Calculated properties

| crystal | symmetry | case | method | remark | result |
|---|---|---|---|---|---|
| tetragonal Bi<sub>3</sub>Pd<sub>4</sub> (1 0 1) surface | I4/mmm, no. 139 | 10.4 Å film | HSE03 | doubtful: it includes the strain energy of another functional's geometry | specific surface energy 0.76 J/m2 |
| tetragonal C<sub>5</sub>HfTa<sub>3</sub>W | I4mm, no. 107 | - | PET-OMat-S (machine-learned potential) | - | B<sub>0</sub> 302 GPa |